formula  symmetry  system  theory  remark  electronic DOS in a window of about ±0.4 eV centered on the Fermi energy [states/eV per atom]
B6N3P2As  P3m1  neutral N_P (site 2 of 2), 48-atom simulation cell  GFN1-xTB (tight binding)  -  0.025
Li6FeCl8  Fm-3m  -  SCAN+rVV10  doubtful: the average over energy may be far from the value at the Fermi level itself, and can even change the other way  0.280
VPd2Ag intermetallic  P4/mmm  -  HSE  -  0.619
CaLa2Cu2O6 (calcium lanthanum copper oxide)  I4/mmm  -  HSEsol  -  0.116
Mg14YSn intermetallic  Amm2  Cd_Mg (site 4 of 7), 1-in-42 replacement  HSE03  -  0.418
Ti3InS6 (titanium indium sulfide)  R-3  neutral Va_Ti (site 1 of 2), 40-atom simulation cell  rMS-RPBEl  doubtful  0.244
SrMg6Zn4 intermetallic  P-6m2  -  HSE  -  0.327
Sc3Rh intermetallic  Pnma  Lu_Sc (12-fold site), 1-in-24 replacement  SOGGA  -  1.059
Y2Pd5Cu5 intermetallic  Pmmm  Pt_Pd (next to 4 Cu, 5 Pd and 3 Y), 1-in-10 replacement  r2SCAN+rVV10  -  0.309
NiCuTe  F-43m  neutral Te vacancy, 24-atom cell  BEEF-vdW  -  0.551
TiAuIn2 intermetallic  P4/mmm  Ga_In, 1-in-16 replacement  HSE  -  0.446
Mg5Zn  Pmmm  -  optB88-vdW  -  0.396